crystal  symmetry  system  functional  result
La2ScAlO6  R-3  -2% biaxial strain in the (0001) plane  DFT-PBEsol  relative change in the (0001) interplanar spacing 1.524 %
BaSrHfTiO6  P4/nmm  -1.5% biaxial strain in the (001) plane  hybrid DFT (HSE06)  theoretical bandgap energy 3.3 eV